Simulation summary

[PBEsol] ScTiNO2 in I212121: effective mass of electrons = 0.66 m0
[HSE06] trigonal ordered BeCd0.5Zn0.5Te2 in P3m1: lowest zone-center optical phonon frequency (negative if imaginary) = 30.30 cm⁻¹